First-principles data

Q: What does LAK give for Ge3HfSi2N8 (space group C2) (remark: doubtful: it includes the strain energy of another functional's geometry)?
A: The energy of mixing from Ge3Si3N8 and Ge3Hf3N8 in the C2 structure is 29.78 meV/atom.